Simulation summary

Compound, System, Theory, Remark, BE(F 1s) relative to E_vac of the surface prior to adsorption (single-line experimental calibration) [eV]
bare monoclinic HfO2(001), "F atom (bonded to C; F-C 1.36 Å; one of 3 alike) of intact adsorbed hexafluoroacetylacetone (enol), coverage 0.95 per nm²", HSE06 ΔSCF on r2SCAN+rVV10 geometries, "its lab check passed, but had no case like this; the surface is metastable, as it has a lower form; at best metastable, as a reacted form is lower; a bond of the surface opens", 693.37